{"formula": "cubic Laves phase Cr₂Nb", "case": "Cu_Nb, 1 in 8", "xc": "vdW-DF-cx", "DOS within ~0.4 eV of EF [states/eV per atom]": 0.949}
{"formula": "La2RhAs2", "sg": "P63/mmc", "xc": "PET-MAD-S 1.6 (machine-learned potential)", "incompressibility [GPa]": 78}
{"formula": "SnPdBa", "sg": "P2₁3", "xc": "r2SCAN", "lattice parameter along the a axis [Å]": 7.157, "mass density [g/cm³]": 6.567, "average distance from each atom to its closest neighbor [Å]": 2.828, "smallest interatomic separation [Å]": 2.592}
{"formula": "NbTaTi₄Cr₂N₈", "sg": "C2/m", "xc": "SevenNet-0 (machine-learned potential)", "transverse sound velocity vt of the polycrystalline aggregate [km/s]": 3.427, "θD from the mean sound velocity [K]": 536.2}
{"formula": "VSe", "sg": "Cmcm", "xc": "mBEEF", "largest local spin magnetic moment μ_spin [Bohr magnetons]": 2.536}
{"formula": "YFeF6", "sg": "C2/m", "xc": "PBEsol", "remark": "doubtful", "conduction-band effective mass [m0]": 5.62}
{"formula": "Au₂YMg₂ (100) surface", "sg": "I4/mmm", "case": "6.1 Å film", "xc": "TM", "remark": "doubtful: it includes the strain energy of another functional's geometry", "surface energy [J m-2]": 1.2}
{"formula": "double perovskite WNiCa₂O₆", "xc": "HLE16", "theoretical VBM–CBM gap [eV]": 0.9}
{"formula": "Sn₂Sr₃O₇", "sg": "Cmcm", "case": "Ca_Sr (8-fold site), 1 in 6", "xc": "HSE06", "remark": "doubtful: it includes the strain energy of another functional's geometry", "substitution energy [eV]": 0.0}
{"formula": "As₂O₃ (arsenious oxide)", "sg": "C2", "case": "Sn_As, 1 in 12", "xc": "HISS", "theoretical maximum gap around the Fermi energy [eV]": 3.152, "theoretical ε(lowest unoccupied) − ε(highest occupied) [eV]": 1.669, "total spin moment per cell [Bohr magnetons]": 1, "largest local spin magnetic moment μ_spin [Bohr magnetons]": 0.142, "measured": "undoped As2O3 (monoclinic, P21/c): band gap = 4.0 eV"}
{"formula": "IrW₃Ta₄", "sg": "Pmmm", "xc": "optB88-vdW", "DOS within ~0.4 eV of EF [states/eV per atom]": 0.539}
{"formula": "MgLaSn", "sg": "P63/mmc", "case": "neutral Mg-on-Sn antisite, 36-atom cell, from the pure elements", "xc": "PBEsol", "defect formation energy [eV]": 1.8}
{"formula": "Ba4Si2Te5S3", "sg": "P1", "xc": "TASK", "direction-averaged hole mass mh (harmonic mean) [m0]": 1.233}
{"formula": "Pd₂RbCs₃H₄", "sg": "Amm2", "xc": "N12", "max. Γ phonon freq. (computed cell) [cm-1]": 1664, "energy of mixing ΔE_mix (reference states: Cs₂PdH₂ and Rb₂PdH₂, both in space group I4/mmm) [meV atom⁻¹]": 4.123}
{"formula": "InZnNi₄Hf₂", "sg": "P3̄m1", "xc": "r2SCAN", "lattice parameter along the a axis [Å]": 4.162, "cell length c [Å]": 7.939, "mass density [g/cm³]": 10.76, "average distance from each atom to its closest neighbor [Å]": 2.530, "smallest interatomic separation [Å]": 2.495}
{"formula": "L12 Ni₃Ge (311) surface", "sg": "Pm3̄m", "case": "5.3 Å film", "xc": "WC", "E_vac − EF [eV]": 4.4}